DFT results

## ZnTe, N_i
r2SCAN+rVV10 results
distance from the N atom to its nearest neighbour, Zn (charge 0): 1.94 Å
distance from the N atom to its nearest neighbour, Zn (charge -1): 1.88 Å
distance from the N atom to its nearest neighbour, Zn (charge -3): 1.94 Å

## vacancy-compensated Sr-doped Pca2₁ ZrO2 (Sr on 6.25% of cation sites, vacancies on 3.12% of O sites) with the dopants filling adjacent cation planes normal to b in turn, zero external stress, Zr30Sr2O62 periodic cell, one domain, index 1 for the long axis and 3 for the polar axis, pointing along P relative to fluorite
DFT-HSE06 results
remark: not checked against measurements
piezoelectric constant e33: -1.23 C/m²
piezoelectric constant e31: -2.00 C/m²
piezoelectric constant e32: -1.71 C/m²
piezoelectric constant e15: -0.73 C/m²
piezoelectric constant e24: 0.34 C/m²

## amorphous gallium zinc oxide with an atomic Ga:Zn ratio of 1:1, O atom (neighbours Ga at 1.83 Å (which has 4 O), Zn at 1.94 Å (4 O), Zn at 2.02 Å (4 O); 3.4 Å from the defect) at an O vacancy (charge 0; the missing O was bonded to 1 Ga and 3 Zn; nearest metals Ga at 1.6 Å, Zn at 1.8 Å, Zn at 2.5 Å, Zn at 2.7 Å and Ga at 3.6 Å)
DFT-r2SCAN results
remark: such values missed their lab check; a learned potential made the glass
quadrupole coupling C_Q of ¹⁷O: 3.74 MHz
field-gradient asymmetry η: 0.57

## isolated neutral Ge–Ta atom pair, lowest-energy electronic solution found, vs. two non-interacting atoms
scalar-relativistic Hartree-Fock results
remark: not checked against measurements
interaction energy (0.35 Å apart): 8111.1 eV
interaction energy (0.4 Å apart): 5483.8 eV
interaction energy (0.45 Å apart): 3845.1 eV
interaction energy (0.5 Å apart): 2765.9 eV
interaction energy (0.6 Å apart): 1471.5 eV
interaction energy (0.7 Å apart): 805.1 eV

## 2H-MoSe2 (P6_3/mmc), Ta_i
r2SCAN+rVV10 results
remark: the spin is unsure; a lower state may be missing
unpaired electrons (charge +3): 2
unpaired electrons (charge +2): 3
unpaired electrons (charge -1): 0.0
local moment on the Ta atom (charge +3, in its PAW sphere): 1.15 μB
local moment on the Ta atom (charge +2, in its PAW sphere): 1.60 μB

## D0a MoNi3, (010) top surface, current along [100], single crystal, fully diffuse surfaces, setting with a < b
r2SCAN + a Boltzmann size-effect model results
remark: not checked against measurements; its bulk resistivity comes from a calculation that missed its lab check
thin-film resistivity at 295 K (5 nm thick): 84.9 μΩ cm
thin-film resistivity at 295 K (10 nm thick): 63.1 μΩ cm
thin-film resistivity at 295 K (20 nm thick): 52.7 μΩ cm

## amorphous SiO2 with 4.1 OH per nm², reaction O-H* + TiCl4 → O-TiCl3* + HCl at a full inhibitor layer of bis(dimethylamino)dimethylsilane (bound by SiMe2(NMe2)2 + H* → SiC4H12N* + C2H7N; 2.1 per nm²), less one molecule per cell,, 1.45 nm² cell
r2SCAN+rVV10 results
remark: an unconfirmed saddle; one patch of a glass that a learned potential made; the reference layer relaxed to a lower form; the slab has a lower form
reacting H-Cl distance at the transition state: 1.59 Å
reacting Ti-O distance at the transition state: 1.98 Å
reacting O-H distance at the transition state: 1.16 Å
reacting Ti-Cl distance at the transition state: 3.41 Å

## Al5/Mo(110), unreacted with the surface
r2SCAN+rVV10 results
remark: this method missed its lab check
energy of the heaped or upright form less the flat-lying form: 0.95 eV

## gaseous bis(tert-butylimido)bis(dimethylamido)tungsten (W(NtBu)2(NMe2)2), W atom (bonded to 4 N), isolated molecule
HSE06 ΔSCF on r2SCAN+rVV10 geometries results
remark: its lab check passed, but lacked some of these elements; less sure for a transition metal in a compound
core-level W 4f7/2 binding-energy shift (relative to W bonded to 6 F in gaseous WF6): -8.13 eV

## amorphous In-Ga-Zn-O (In:Ga:Zn = 2:1:1), In atom (neighbours O at 2.05, 2.07, 2.07 and 2.10 Å; nearest metal Ga at 2.98 Å; 2.12 Å from the defect) at an O vacancy (charge +2; the missing O was bonded to 4 In; nearest metals In at 2.1 Å, In at 2.2 Å, In at 2.6 Å, In at 2.9 Å and In at 3.5 Å)
DFT-r2SCAN results
remark: such values missed their lab check, which had only other elements; a learned potential made the glass
quadrupole coupling C_Q of ¹¹⁵In: 251 MHz
field-gradient asymmetry η: 0.37

## gas-phase fragmentation reaction [CrO2(NH2)2]⁺ → [NH2]⁺ + CrO2(NH2)
ωB97M-V//ωB97X-D3(BJ) results
remark: not checked against measurements; unsure, as CCSD(T) disagrees; the double hybrid and the other functionals disagree; spin-contaminated
dissociation energy at 0 K: 4.39 eV

## amorphous Co80Si20, melt-quenched, begun with parallel moments, atoms at rest
r2SCAN + Kubo-Greenwood on PBEsol geometries results
remark: the same calculation in PBEsol missed its lab check on glasses; this functional tends to overestimate metals' moments; a learned potential made the glass
residual resistivity of one spin channel alone (spin parallel to the starting moments): 150 μΩ cm
residual resistivity of one spin channel alone (spin antiparallel to the starting moments): 370 μΩ cm

## clean copper (111) surface, ordered monolayer of the amine C8H19N (R-NH2 → RNH2*, R = octyl), 5.21 × 10¹⁴ molecules/cm², 2 per cell
r2SCAN+rVV10 on rev-vdW-DF2 geometries results
remark: this kind of calculation missed its lab check; such changes were mostly too negative; not every molecule is bonded to the surface
change in work function on coating: -2.02 eV

## NiSi2P3 (Imm2), r2SCAN structure, axes a < c < b
DFT-HSE06 results
product ρλ of resistivity and mean free path (constant mean free path, along a): 18.7 ×10⁻¹⁶ Ω m²
product ρλ of resistivity and mean free path (constant mean free path, along b): 122 ×10⁻¹⁶ Ω m²
product ρλ of resistivity and mean free path (constant mean free path, along c): 122 ×10⁻¹⁶ Ω m²
product ρλ of resistivity and mean free path (constant mean free path, from the conductivity's mean over directions): 43.0 ×10⁻¹⁶ Ω m²

## Si-N bond breaking by aqueous N(CH3)4⁺/OH⁻ etchant in the Si nitride model cluster Si(OH)3-NHSiH3, associative route in 1 M pre-associated etchant with 3 extra explicit solvent waters
ωB97M-V/SMD//B3LYP-D4 results
remark: this method missed its lab check; ωB97M-V's Si-N barriers are far below those from measured etch rates
Gibbs energy barrier at 25 °C (largest rise from the reactants or any minimum reached first): 59.2 kJ/mol
log10 of the Eyring rate per bond in s⁻¹ (25 °C, 1 mol/L of preassociated etchant): 2.4

## amorphous In-Ga-Zn-O (In:Ga:Zn = 1:3:6), O atom (neighbours Ga at 1.76 Å (which has 3 O), In at 2.08 Å (5 O), Zn at 2.11 Å (4 O); 3.23 Å from the defect) at an O vacancy (charge +2; the missing O was bonded to 2 Ga and 2 Zn; nearest metals Zn at 2.4 Å, Ga at 2.4 Å, Zn at 2.5 Å, Ga at 3.0 Å and Zn at 3.1 Å)
r2SCAN ΔSCF results
remark: not checked against measurements; a learned potential made the glass; without the cell's charged background, about 0.2 eV higher per unit of positive charge
core-level O 1s binding-energy shift (relative to its element's mean in the defect-free film): 0.31 eV

## H-terminated Si(001)-(2×1), neutral Bi atom on Si's site, 2.36 nm² supercell
r2SCAN+rVV10 results
remark: its k-points omit Γ, so the gap may be too wide
highest occupied level of the slab (with Bi in the second atomic layer, relative to vacuum): -3.95 eV
lowest unoccupied level of the slab (with Bi in the second atomic layer, relative to vacuum): -3.66 eV
highest occupied level of the slab (with Bi in the third atomic layer (between the dimer rows), relative to vacuum): -3.75 eV
lowest unoccupied level of the slab (with Bi in the third atomic layer (between the dimer rows), relative to vacuum): -3.63 eV

## aqueous reaction H7FO12Si8 (SMILES F[Si]12O[SiH]3O[SiH]4O[SiH]5O[SiH](O3)O[SiH](O[SiH](O5)O[SiH](O4)O1)O2) + H2O → H9FO13Si8 (SMILES O[SiH]1O[SiH]2O[SiH]3O[SiH](O1)O[SiH]1O[SiH](O3)O[SiH](O2)O[Si](O)(F)O1), 1 M undissociated species in pure water, implicit solvent only
ωB97M-V/SMD//B3LYP-D4 results
remark: checked against only a few measurements
Gibbs energy of reaction at 25 °C: 19.6 kJ/mol
electronic energy of reaction: -9.6 kJ/mol

## Si(100)-(2×1), with one OH and one H on each dimer, and every OH on the same side of the row, band of the N-C stretch of CH3 bonded to N (mixed with the N-C stretch of CH2 bonded to C and N; skeletal bend at Hf bonded to three N and O; the higher in wavenumber of 2 such; 2 modes per cell) at the reacting site after the step O-H* + Hf(NEtMe)4 → O-Hf(NEtMe)3* + HNEtMe, 1.2 nm² cell
DFT-PBEsol results
remark: not checked against measurements; the product may have lower forms
infrared intensity (per cell, field normal to the surface): 25 km/mol

## CF3CF=CHF → CHFCFCF2 + F (gas phase), parent molecule: (Z)-1,2,3,3,3-pentafluoropropene
r2SCAN-D4//ωB97X-D3(BJ) results
remark: not checked against measurements
bond dissociation energy at 0 K: 4.81 eV

## Cd(C5H7O2)(H2O)5⁺ (aq), pentagonal bipyramidal, singlet, ligand bound by 2 carbonyl O; ligand, in any protonation state: acetylacetonate
B3LYP-D4/C-PCM with no outer waters results
shortest bond length from Cd to the ligand's carbonyl O: 2.321 Å
longest bond length from Cd to the ligand's carbonyl O: 2.329 Å
shortest bond length from Cd to water: 2.356 Å
longest bond length from Cd to water: 2.488 Å

## free-standing (0001) film of 6 cation layers cut from layered hexagonal (P63/mmc) GaN, bare slab, Miller indices for a 3.3 × 3.3 × 4.7 Å cell
HSE06 on r2SCAN+rVV10 geometries results
remark: not checked against measurements; the k-mesh can miss a band edge
ionisation energy (mean of both faces): 5.67 eV
electron affinity (mean of both faces): 2.75 eV
calculated band gap (counting any surface states): 2.92 eV

## clean (110)-oriented NiAl surface, S atom (bonded to 2 Ni and 2 Al of the surface) of adsorbed atomic S, θ = 1.08 nm⁻²
r2SCAN+rVV10 results
bond length S-Ni (to the surface): 2.25 Å
bond length S-Al (to the surface): 2.43 Å
height above the adsorbate-free surface's top heavy atom: 1.4 Å

## wurtzite Al0.75Sc0.25N with Zn on 8.33% of the cation sites and Hf on 8.33% of the cation sites, stress-free, one quasi-random Al28Sc12Hf4Zn4N48 cell
r2SCAN+rVV10 results
remark: this method missed its lab check
electromechanical coupling kt²: 20.6 %